Computed values

Formula & System & Functional & Remark & Result \\
\hline
Ru–ring bond cleavage in adsorbed Ru(cyclo[CCHCHCHCH]) on Ru(10-11), giving Ru* and cyclo[CCHCHCHCH]* & - & optB88-vdW//rev-vdW-DF2 & the same calculation in rev-vdW-DF2 missed its lab check & reaction barrier measured from the adsorbed reactant 0.66 eV \\
formation of MoBr* and Br* from MoBr$_{2}$* on the Mo/N-terminated β-Mo$_{2}$N(001) slab & - & rev-vdW-DF2 & this method missed its lab check & reaction barrier measured from the adsorbed reactant 0.38 eV \\
reaction Mo(N(CH3)2)4* → Mo(N(CH3)2)3* + N(CH3)2* on Mo(110) precovered with 4.6 O per nm² & 1.75 nm² cell & optB88-vdW//rev-vdW-DF2 & the same calculation in rev-vdW-DF2 missed its lab check on clean surfaces' barriers; the barrier may be too high, as the path starts above the reactants' lowest state; the saddle has no imaginary mode on a rigid slab & reaction barrier measured from the adsorbed reactant 0.35 eV; transition-state energy relative to the gas-phase reactant -3.24 eV; transition-state destabilisation relative to the clean surface, both energies referenced to the gas (positive = less stable) 0.70 eV \\
elementary step HCl* → Cl* + H* on N/Rh(111) (N precoverage 6.0 nm⁻²) & 1.01 nm² cell & r2SCAN+rVV10//rev-vdW-DF2 & the same calculation in rev-vdW-DF2 missed its lab check on clean surfaces' barriers; the layer has a lower arrangement that the search missed; the layer rearranges into a lower form than its reference; the slab's lower magnetic state isn't used & reaction barrier measured from the adsorbed reactant 0.08 eV \\
reaction Ir(MeCp)(chd)* → Ir(chd)* + (MeCp)* on Ir(111) & chd: 1,3-cyclohexadiene & r2SCAN+rVV10//rev-vdW-DF2 & the same calculation in rev-vdW-DF2 missed its lab check; the path may rise further; only an estimate, as no saddle converged & reaction barrier measured from the adsorbed reactant 0.25 eV; transition-state energy relative to the gas-phase reactant -1.32 eV \\
reaction HiPr-amd* → iPr-amd* + H* on Al-terminated θ-CuAl2(001) & HiPr-amd: N,N'-diisopropylacetamidine, iPr-amd: N,N'-diisopropylacetamidinate & r2SCAN+rVV10//rev-vdW-DF2 & the same calculation in rev-vdW-DF2 missed its lab check & reaction barrier measured from the adsorbed reactant 1.23 eV; transition-state energy relative to the gas-phase reactant -0.77 eV \\
the reaction AlHCl2* → AlHCl* + Cl* on Al/Co-terminated CoAl(110) & - & r2SCAN+rVV10//rev-vdW-DF2 & the same calculation in rev-vdW-DF2 missed its lab check; the slab's lower magnetic state isn't used & reaction barrier measured from the adsorbed reactant 0.04 eV; transition-state energy relative to the gas-phase reactant -3.01 eV \\
elementary step cyclo[CCCCHCH]_ads → CCHCHCC_ads at the Al/Ir-terminated IrAl(110) surface & - & rev-vdW-DF2 & this method missed its lab check & reaction barrier measured from the adsorbed reactant 0.83 eV \\
TiHBr$_{3}$(ads) → TiBr$_{3}$(ads) + H(ads) on Al-terminated γ-TiAl(110) & - & r2SCAN+rVV10//rev-vdW-DF2 & the same calculation in rev-vdW-DF2 missed its lab check; the energy of spin polarization is rev-vdW-DF2's; the slab's lower magnetic state isn't used & reaction barrier measured from the adsorbed reactant 0.51 eV \\
surface reaction SiF$_{2}$I_ads → SiF$_{2}$_ads + I_ads on NiSi(111), Ni/Si termination & - & rev-vdW-DF2 & this method missed its lab check & reaction barrier measured from the adsorbed reactant 0.18 eV \\
formation of CH$_{2}$* and C* from CH$_{2}$C* on the Si-terminated (011) facet of RhSi in the MnP structure (axis convention b < a < c) & - & r2SCAN+rVV10//rev-vdW-DF2 & the same calculation in rev-vdW-DF2 missed its lab check & reaction barrier measured from the adsorbed reactant 2.27 eV \\
F–P bond scission of PF* to F* + P* over the Si termination of Mo$_{3}$Si(110) & - & RPBE//rev-vdW-DF2 & - & reaction barrier measured from the adsorbed reactant 0.03 eV \\
reaction TiCpCl2* → TiCl2* + (Cp)* on Si-terminated C54-TiSi2(111) & - & optB88-vdW//rev-vdW-DF2 & the same calculation in rev-vdW-DF2 missed its lab check; the saddle is mainly another motion than the bond's breaking & reaction barrier measured from the adsorbed reactant 1.02 eV \\